Calculated properties

monoclinic La₃(CN₂)₄I (P2₁/m) by a learned potential, harmonic, on a structure that the potential relaxed and DFT didn't => wavenumber of the lowest-lying q = 0 optical phonon computed with an ML potential (negative for an unstable mode) 21 1/cm, ω_max(Γ) (MLIP, no LO-TO splitting) 2052 1/cm, MLIP-predicted frequency of the softest cell-doubling mode (negative for an unstable mode) 10 1/cm, frequency of the most unstable phonon mode with a machine-learned interatomic potential (negative, or 0 if all modes are stable) 0 1/cm, MLIP maximum phonon frequency 2224 1/cm, average vibrational frequency calculated with a machine-learned force field 521 1/cm